Within PET-OMAD-S (machine-learned potential), KNaLi$_2$Be$_4$Sb$_3$P (Cm) (remark: doubtful: the cell and its end members may not have kept one structure) is found to have an energy of mixing from KNaLi2Be4P4 and KNaLi2Be4Sb4 in the C2/m structure of 16.90 meV/atom.
KNaLi2Be4Sb2P2 (Cm) was studied in GGA-PBEsol (remark: doubtful: the cell and its end members may not have kept one structure), where its energy of mixing from KNaLi2Be4P4 and KNaLi2Be4Sb4 in the C2/m structure equals 25.95 meV/atom.
Within mBEEF, KNaLi2Be4SbP3 (Cm) (remark: doubtful: it includes the strain energy of another functional's geometry) is found to have an energy of mixing from KNaLi2Be4P4 and KNaLi2Be4Sb4 in the C2/m structure of 33.66 meV/atom.